{"compound": "Ge(110) surface with all other surface sites capped by H", "system": "reaction SnH3* → SnH* + H2(g) (elimination from an adsorbed fragment; the group's H leaves with one of its own H atoms) at two bonded surface atoms (Ge-SnH3 and Ge-H), 1.36 nm² surface cell", "method": "r2SCAN+rVV10", "remark": "not checked against measurements; a higher saddle may lie on the way; the surface rearranged as it relaxed", "activation energy barrier (Ea) [eV]": 1.46, "reverse barrier height with respect to the products in their adsorbed state [eV]": 1.06}